{"formula": "TiAlN2", "sg": "P3m1", "case": "(11-20) surface, 7.9 Å film", "xc": "DFT (PBEsol)", "DOS within ~0.2 eV of E_F [states/eV per atom]": 0.414}
{"formula": "GeMnPd", "sg": "No. 189", "case": "(101̄0)-oriented surface, slab thickness = 16.0 Å", "xc": "DFT (r2SCAN)", "DOS within ~0.2 eV of E_F [states/eV per atom]": 0.342, "near-E_F spin polarization [%]": -17.45, "max. atomic spin moment m_s [Bohr magnetons]": 3.843}